First-principles data

| formula | case | functional | remark | Born effective charge Z* of Hf (average) [e] | Born effective charge Z* of Zr (average) [e] | Born effective charge Z* of O (average) [e] | Born effective charge Z* of N (average) [e] |
|---|---|---|---|---|---|---|---|
| tetragonal P42/nmc Hf₀.₅Zr₀.₅O₂ with N occupying 3.12% of anion sites and compensating V_O on 1.56% of O sites | clamped to the polar phase's (111) plane at +2% biaxial strain, in its own lowest orientation, one quasi-random Hf16Zr16O61N2 cell | r2SCAN+rVV10 | the tetragonal cell is distorted, and is tetragonal only on average | 5.23 | 5.30 | -2.65 | -3.26 |